Simulation summary

amorphous multicomponent oxide with In, Ga and Zn cations in a mole ratio of 1:2:1, O atom (bonded to 1 In, 1 Ga and 1 Zn; 3.09 Å from the defect) at interstitial H (charge -1; as H on metal; nearest metals In at 1.7 Å, Ga at 2.5 Å, Ga at 3.1 Å, Ga at 3.1 Å and In at 3.2 Å) | LAK on r²SCAN geometries (remark: such values missed their lab check; a learned potential made the glass; usually not the lowest form at this charge) | ¹⁷O NMR quadrupolar coupling parameter C_Q: -3.99 MHz